Calculated properties

crystal  symmetry  system  functional  remark  result  measured
In2Ga2AlAs5  Imm2  -  HISS  -  computed lowest direct band-gap energy E_dir 1.363 eV  -
YIn2AlN4  I-4  on the lattice of ScIn2AlN4  CAM-B3LYP  -  computed lowest direct band-gap energy E_dir 5.854 eV  -
MgZn2S2Se  I-4m2  sheared by +2.25% between the [110] and [001] axes  PBE0  -  computed lowest direct band-gap energy E_dir 3.740 eV; E_strained − E_unstrained 1.327 meV/atom; shear stress component 0.861 GPa  -
HfPt2S5Se  P3m1  -  HISS  -  computed lowest direct band-gap energy E_dir 1.948 eV  -
α-quartz GeO2  P3121  -0.8% uniaxial strain along [1-100]  PBEsol  -  computed lowest direct band-gap energy E_dir 3.403 eV  unstrained GeO2 (hexagonal, quartz type, P3121): band gap = 6.6 eV
W3MoSe8  P-6m2  -1.2% (0001) biaxial strain  optB88-vdW  -  computed lowest direct band-gap energy E_dir 1.338 eV  -
In5AlP4Sb2  P3m1  ε_[1-100] = +1.5%, uniaxial  PBE0  doubtful  computed lowest direct band-gap energy E_dir 0.347 eV  -
FrRb2Ag3As2  R-3m  -  rMS-RPBEl  -  computed lowest direct band-gap energy E_dir 1.607 eV  -
Na4Au2PBi  Amm2  -  evGW0@r²SCAN  -  computed lowest direct band-gap energy E_dir 0.647 eV  -
wurtz-stannite copper zinc silicon sulfide  -  -  DD-RSH-CAM  -  computed lowest direct band-gap energy E_dir 3.302 eV  smallest direct gap = 3.32 eV (wurtz-stannite, 300 K)
Mg2Cd2HgTe5  R3m  3 GPa  HSE06  -  computed lowest direct band-gap energy E_dir 1.490 eV  -
Ca2ZnO2Br2  C2/m  -  DD-RSH-CAM  -  computed lowest direct band-gap energy E_dir 6.556 eV  -
LiHfPtAl  F-43m  -  evGW@r²SCAN  -  computed lowest direct band-gap energy E_dir 2.591 eV  -
Ba2TlTaO6  Fm-3m  in the Ra2TlTaO6 lattice  HSE06  -  computed lowest direct band-gap energy E_dir 3.937 eV  -
BeZnS2  P-4m2  -1.5% (001) biaxial strain  HSE06  -  computed lowest direct band-gap energy E_dir 4.265 eV  -
Mg2Sn2Se3Te  Cm  -  r²SCAN+SOC  -  computed lowest direct band-gap energy E_dir 0.796 eV  -